Simulation summary

Calculations on a C atom (bonded to 3 C and Hf; one of 2 alike) of intact adsorbed Hf(MeCp)2Me(OMe) on bare Mo(110) (coverage 0.65 per nm²) with RPBE ΔSCF on r²SCAN+rVV10 geometries (remark: its lab check passed, but had no case like this; partly dissociated, with a bond stretched by over 18%; at best metastable, as a reacted form is lower) yield a binding energy of the C 1s photoemission line (zero at the Fermi level, calibrated using one measured line) of 285.00 eV.
With HSE06 ΔSCF on r²SCAN+rVV10 geometries, we obtain for a C atom (bonded to 3 C and Sr; one of 10 alike) of intact adsorbed Sr(C5Me5)2 on α-cristobalite SiO2(101) slab with single (Q3) silanols at a coverage of 4.9 nm⁻² (adsorption density 0.61 nm⁻²) (remark: its lab check passed, but had no case like this; at best metastable, as a reacted form is lower) a binding energy E_b of the carbon 1s level with respect to the vacuum level of the surface without adsorbates (calibrated to one measured line) of 288.16 eV.
With r²SCAN ΔSCF on r²SCAN+rVV10 geometries, we obtain for a C atom (in a molecule with no bond to the surface; bonded to H, 2 C and Ru; C-C 1.41 to 1.42 Å, C-Ru 2.25 Å; one of 6 alike) of intact adsorbed (benzene)(1,3-cyclohexadiene)ruthenium on amorphous Al2O3 with 7.2 OH per nm² (coverage 0.90 per nm²) (remark: its lab check passed, but had no case like this; one small patch, and a learned potential made the glass; the surface is metastable, as it has a lower form) a binding energy E_b of the carbon 1s level with respect to the vacuum level of the surface without adsorbates (calibrated to one measured line) of 289.82 eV.
Calculations on a C atom (bonded to 2 C and N) of intact adsorbed aniline on fluorinated m-HfO2(001) with 7.6 bridging F/nm² (adsorption density 0.95 nm⁻²) with r²SCAN ΔSCF on r²SCAN+rVV10 geometries (remark: its lab check passed, but had no case like this; one of several forms of this termination; the surface is metastable, as it has a lower form) yield a binding energy E_b of the carbon 1s level with respect to the vacuum level of the surface without adsorbates (calibrated to one measured line) of 291.38 eV.
Calculations on a C atom (bonded to 3 H and C; one of 6 alike) of intact adsorbed SiH2(NHtBu)2 on (0001) face of ruthenium with 25% of its hcp hollows filled by oxygen in a 2×2 superstructure (adsorption density 0.57 nm⁻²) with PBEsol ΔSCF on r²SCAN+rVV10 geometries (remark: its lab check passed, but had no case like this; at best metastable, as a reacted form is lower) yield a binding energy of the C 1s photoemission line (zero at the Fermi level, calibrated using one measured line) of 284.27 eV.
Calculations on a C atom (bonded to 3 H and N; one of 6 alike) of intact adsorbed SiMe(NMe2)3 on bare Cu(111) (coverage 1.14 per nm²) with RPBE ΔSCF on r²SCAN+rVV10 geometries (remark: its lab check passed, but had no case like this; the hole is probably overscreened in this small cell) yield a binding energy of the C 1s photoemission line (zero at the Fermi level, calibrated using one measured line) of 285.86 eV.
With PBEsol ΔSCF on r²SCAN+rVV10 geometries, we obtain for a C atom (in C5MoO5; bonded to O and Mo; one of 5 alike) of reacted Mo(CO)6 (split into C5MoO5 (on O) and CO (on W)) on W(110) slab with a p(2×1) array of O adatoms in threefold-coordinated hollows (½ monolayer) (adsorption density 0.88 nm⁻²) (remark: its lab check passed, but had no case like this; other products may be lower) a binding energy of the C 1s photoemission line (zero at the Fermi level, calibrated using one measured line) of 286.11 eV.
Calculations on a C atom (bonded to O and 2 C) of intact adsorbed hexafluoroacetylacetone (enol) on bare (111)-oriented aluminum surface (adsorption density 0.91 nm⁻²) with r²SCAN ΔSCF on r²SCAN+rVV10 geometries (remark: its lab check passed, but had no case like this) yield a binding energy of the C 1s photoemission line (zero at the Fermi level, calibrated using one measured line) of 286.09 eV.